With HSE06, we obtain for InCsBr2 (C2/c) (remark: doubtful: it relaxed to a cell whose proportions differ from the given one's by over 8%) a volume of 45 Å³/atom.